Simulation summary

Compound, Space group, Method, Remark, Electron effective mass m* [mₑ]
CsRbLi2Se2, P4mm, HSE06 hybrid DFT, -, 0.28
CsSbTe2, R-3m, HSE06 hybrid DFT, -, 0.16
AgCu2C3N3S3, Cm, HSE03, -, 0.56
Zn3Hg2MgS6, P3m1, r²SCAN+D3(BJ)-ATM, -, 0.16
TaRbSBr4, C2, optB88-vdW, -, 1.09
InBN2, P-4m2, r2SCAN meta-GGA, -, 0.18
Sn2Ir3Ti3Li3Si, Imm2, DFT-LDA, doubtful, 0.86
PtKO6I, P312, r2SCAN meta-GGA, doubtful, 2.61
Lu3O4Br, P4/mmm, DFT (PBEsol), -, 0.33
TaK7O6, R3, r2SCAN meta-GGA, -, 0.60
PtCaAs2O8, C2/m, DFT (PBEsol), doubtful: two programs disagree under PBEsol, 1.57
MoZnSrBaO6, F-43m, TM, -, 1.50
InSnAsSe, P3m1, DFT-LDA, doubtful: the gap is so narrow that the bands may be inverted, 0.29
Y4Te3Se4, C2/m, r²SCAN+D3(BJ)-ATM, -, 0.55
BiSb3S4F4, Pm, rVV10, -, 0.48
BeSiSb2, I-42d, GLLB-SC, -, 0.32